Simulation summary

interstitial H in the GeO2/Ge(111) interface region (1.2 Å into the amorphous GeO2 from interface 1, bonded to 1 O at charge +1, bonded to 1 O at charge -1) was studied in DFT-HSE06 (remark: one site in one model; a metastable level; the H stays a proton, with its electrons on the stack's own atoms; this method missed its lab check), where its trap energy ET − EV for the 0/-1 transition, with respect to the a-GeO2 valence band equals 3.77 eV and its (0/-1) charge transition level below the CBM of amorphous GeO2 equals 1.42 eV.